orthorhombic Fr$_{3}$NaCl$_{4}$ (Amm2, No. 38) / DFT-HSE06 / computed E$_{gap}$: 5.62 eV
trigonal ordered Mg$_{0.5}$Cd$_{0.5}$Se (P3m1, No. 156) / r2SCAN+rVV10 / mean Bader basin volume V$_{Bader}$ of Mg: 6.5 Å3 / mean Bader basin volume V$_{Bader}$ of Cd: 21.5 Å3 / mean Bader basin volume V$_{Bader}$ of Se: 35.1 Å3
hexagonal YCdIn (P6$_{3}$mc, No. 186) / DFT-r2SCAN / EFG V$_{zz}$ (Y): -3.89 ×10²¹ V/m² / η of the EFG at Y: 0.00 / EFG V$_{zz}$ (Cd): 4.76 ×10²¹ V/m² / η of the EFG at Cd: 0.00 / EFG V$_{zz}$ (In): 5.72 ×10²¹ V/m² / η of the EFG at In: 0.00
trigonal BiInTeO$_{6}$ (P$\bar{3}$1c, No. 163) / r2SCAN shifted to the HSE06 gap with spin–orbit coupling / direct-transition absorption onset at α = 1 × 10⁴ cm⁻¹: 3.32 eV / computed absorption onset energy minus bandgap: 0.34 eV / direct-transition absorption onset at α = 10 × 10⁴ cm⁻¹: 3.63 eV / absorption coefficient at 589 nm from direct transitions: 0.00 per μm / ideal solar cell efficiency η (thickness L = 0.5 μm, direct absorption): 1.9 %
trigonal PtCuGa (P3m1, No. 156) / DFT-r2SCAN / average QTAIM charge of Pt: -0.79 e / average QTAIM charge of Cu: 0.19 e / average QTAIM charge of Ga: 0.60 e
monoclinic YPd$_{2}$Sn (P2$_{1}$/m, No. 11) / DFT-r2SCAN / reflectance dip wavelength: 460 nm / dip reflectance: 31 %
cubic NbV$_{2}$Ru (Fm$\bar{3}$m, No. 225) / DFT-r2SCAN / reflectivity at 450 nm: 68 % / reflectivity at 550 nm: 67 % / reflectivity at 633 nm: 66 % / reflectivity at 650 nm: 66 %
SrIrPdGa2 (P4/nmm) / DFT-r2SCAN / EFG V$_{zz}$ (Sr): 2.13 ×10²¹ V/m² / η of the EFG at Sr: 0.00 / abs(C$_{Q}$) for Sr: 15.7 MHz / max. NQR freq. (Sr): 2.62 MHz / EFG V$_{zz}$ (Pd): 7.78 ×10²¹ V/m² / η of the EFG at Pd: 0.00
triclinic C$_{14}$H$_{15}$NO$_{2}$S (P$\bar{1}$, No. 2) / r2SCAN+rVV10 / elastic tensor component C$_{11}$: 19.9 GPa / elastic tensor component C$_{12}$: 9.9 GPa / elastic tensor component C$_{13}$: 9.7 GPa / elastic tensor component C$_{22}$: 22.8 GPa / elastic tensor component C$_{23}$: 7.4 GPa / elastic tensor component C$_{33}$: 16.7 GPa
monoclinic In$_{3}$VCl$_{6}$ (P2$_{1}$/c, No. 14) / r2SCAN+U+rVV10 / V/N: 26.4 Å³/atom
monoclinic Li$_{3}$Ce$_{2}$ThSe$_{6}$ (C2/m, No. 12) / DFT-r2SCAN / maximum integrated spin magnetization within an atomic sphere: 1.09 Bohr magnetons
tetragonal MgCo$_{4}$Sn$_{6}$ (I$\bar{4}$2m, No. 121) / DFT-r2SCAN / optical dielectric constant (real part, 633 nm): 15 / Im(ε) at 633 nm: 19